gas-phase insertion pathway from GaF₃ + SiCl₂ to Ga(SiCl₂F)F₂; ωB97X-D3(BJ); Ga Hirshfeld charge (product): 0.58 e; Si Hirshfeld charge (product): 0.34 e
gas-phase insertion pathway from Ga(CH₃)₃ + SiH₂ to Ga(SiH₂CH₃)(CH₃)₂; ωB97X-D3(BJ); Ga Hirshfeld charge (product): 0.42 e; Si Hirshfeld charge (product): 0.16 e